| Crystal | Space group | System | Method | Remark | Result |
|---|---|---|---|---|---|
| C4H10N2O4 | P212121 | at 8 GPa | r2SCAN+D3(BJ) | - | lowest q = 0 optical phonon frequency ν_opt (minus sign if imaginary) 51.37 cm^-1 |
| Cd3SnHgSe5 | R3m | - | WC | doubtful: it includes the strain energy of another functional's geometry | heat of formation -0.46 eV atom⁻¹ |
| C10H10F6ClN2P | C2/m | +1.5% shear strain between [100] and [010] | r2SCAN+D3(BJ) | doubtful: the differences between the cells may be largely numerical noise or rounding | calculated lowest direct bandgap 4.586 eV |
| Zr2Ir2Al3Ga | Cm | under biaxial strain of +2% in the (010) plane | PET-OMat-S (machine-learned potential) | - | strain energy per atom 7.269 meV/atom; average in-plane stress (σxx + σyy)/2 (tensile > 0) 3.173 GPa |